Crystal & Theory & Remark & Result \\
\hline
Al$_{3}$Sc (111)/SiC (10$\bar{1}$0) (4H type) interface & r²SCAN+rVV10 & this method failed its lab check & work of interfacial separation per unit area 3.04 J/m2; work of adhesion (limited to the metal's work of cohesion) 3.00 J/m2; Young's contact angle 0 deg \\
MgO (100)/InGaP$_{2}$ (100) [zincblende (110)] interface & r²SCAN+rVV10 & - & interface separation energy 0.42 J/m2; shortest interfacial contact distance 2.31 Å; interface dipole potential step ΔV -1.13 eV \\
P4/nmm AgLaOS(102) on Pn-3m Ag2O(110) & r²SCAN+rVV10 & - & interface separation energy 1.53 J/m2; shortest interfacial contact distance 2.41 Å; interface dipole potential step ΔV -0.51 eV \\
Bi$_{3}$Se$_{4}$ (0001)/ZnSnF$_{6}$ (01$\bar{1}$2) interface & r²SCAN+rVV10 & this method failed a lab check: work of separation & interface separation energy 0.23 J/m2 \\
TiGe$_{2}$ (111)/Pd (111) interface & r²SCAN+rVV10 & - & interface separation energy 3.37 J/m2; shortest interfacial contact distance 2.32 Å; contact potential difference V$_{CPD}$ -0.86 eV \\
Ti$_{2}$O (01$\bar{1}$1)/NbAu$_{2}$ (10$\bar{1}$0) interface & r²SCAN+rVV10 & - & interface separation energy 3.87 J/m2; shortest interfacial contact distance 2.21 Å; contact potential difference V$_{CPD}$ -0.46 eV \\
CuAlSe$_{2}$ (101)/CuBS$_{2}$ (101) interface & r²SCAN+rVV10 & - & interface separation energy 0.73 J/m2; shortest interfacial contact distance 2.33 Å; interface dipole potential step ΔV 0.54 eV \\
SrTiO$_{3}$ (100)/TmNiSb (100) interface & r²SCAN+rVV10 & - & interface separation energy 1.74 J/m2; shortest interfacial contact distance 1.82 Å; interface dipole potential step ΔV -0.02 eV \\
I41/a AgTcO4(001) on F-43m BN(100) & r²SCAN+rVV10 & - & interface separation energy 4.04 J/m2; shortest interfacial contact distance 1.45 Å; interface dipole potential step ΔV -2.82 eV \\
BiF$_{3}$ (100)/SrGeO$_{3}$ (10$\bar{1}$) interface & r²SCAN+rVV10 & - & interface separation energy 1.08 J/m2; shortest interfacial contact distance 2.02 Å; interface dipole potential step ΔV -0.33 eV \\
MoC (10$\bar{1}$1)/PtSb (10$\bar{1}$0) interface & r²SCAN+rVV10 & - & interface separation energy 1.96 J/m2; shortest interfacial contact distance 2.24 Å; contact potential difference V$_{CPD}$ -0.63 eV \\
As (0001)/Sc$_{3}$InN (100) interface & r²SCAN+rVV10 & - & interface separation energy 1.92 J/m2; shortest interfacial contact distance 2.55 Å; contact potential difference V$_{CPD}$ 0.99 eV \\